We ran r2SCAN on orthorhombic NiPtSi₂ (space group #26) and found that its net magnetization is 0.0 μ_B/atom.
When tetragonal LaNbSi (space group #129) is calculated with r2SCAN, the net magnetization is 0.0 μ_B/atom.
When sillenite Bi₁₂CoO₂₀ is calculated with r2SCAN (remark: the magnetic order is undecided), the net magnetization is 0.2 μ_B/atom.
When triclinic Mg₁₆PoS₈Se₁₅Zn₈ (space group #1) is calculated with r2SCANh, the net magnetization is 0.0 μ_B/atom.
When chalcopyrite CuGaTe2 (space group I-42d) is calculated with r2SCANh, the net magnetization is 0.0 μ_B/atom.
We ran r2SCAN on orthorhombic Al₉Er₂Pd₃ (space group #63) (remark: 4f moments left out) and found that its net magnetization is 0.0 μ_B/atom.
When La2PSe (space group R-3m) is calculated with r2SCAN+rVV10, the net magnetization is 0.0 μ_B/atom.
We ran r2SCAN+D4 on orthorhombic Hg(NO₃)I (mercury(II) iodide nitrate) (space group #62) and found that its net magnetization is 0.0 μ_B/atom.
We ran r2SCAN on tetragonal C₂CoSc (space group #129) and found that its net magnetization is 0.0 μ_B/atom.
We ran r2SCAN+rVV10 on rhombohedral NpO₂F₂ (neptunyl(VI) fluoride) (space group #166) (remark: the magnetic order is undecided) and found that its net magnetization is 0.0 μ_B/atom.
We ran r2SCAN on tetragonal Fe₂Si₂U (space group #139) and found that its net magnetization is 0.4 μ_B/atom.
We ran r2SCAN on hexagonal Au₂NdSn (space group #194) (remark: 4f moments left out) and found that its net magnetization is 0.0 μ_B/atom.
We ran r2SCAN on TlAg7Cr8Zr8S32 (space group Fmm2) and found that its net magnetization is 0.0 μ_B/atom.
When monoclinic S₄Sc₄Se (space group #12) is calculated with r2SCAN, the net magnetization is 0.0 μ_B/atom.
When LaPr17Dy6O36 (space group P1) is calculated with r2SCAN (remark: 4f moments left out), the net magnetization is 0.0 μ_B/atom.
When tetragonal B₂BaCo₂ (space group #139) is calculated with r2SCAN, the net magnetization is 0.0 μ_B/atom.
We ran r2SCAN on trigonal Cu₂PtSc₃ (space group #164) and found that its net magnetization is 0.0 μ_B/atom.
When trigonal AlCu₂Ni₃ (space group #164) is calculated with PBEsol, the net magnetization is 0.0 μ_B/atom.
When CaLa2CoO6 (space group R-3) is calculated with r2SCAN (remark: the magnetic order is undecided), the net magnetization is 0.1 μ_B/atom.
When tetragonal Rh₈Ti (space group #139) is calculated with r2SCAN, the net magnetization is 0.0 μ_B/atom.
We ran r2SCAN on Nd4Ni3Ga (space group Pmm2) (remark: 4f moments left out) and found that its net magnetization is 0.0 μ_B/atom.
We ran r2SCAN+rVV10 on rhombohedral Ba₂CuPt (space group #160) and found that its net magnetization is 0.0 μ_B/atom.
We ran r2SCAN on tetragonal NaNi₄Zn₈ (space group #139) and found that its net magnetization is 0.0 μ_B/atom.
When monoclinic CdNi₂₄O₇₂Sr₂₃ (space group #8) is calculated with r2SCAN+U, the net magnetization is 0.0 μ_B/atom.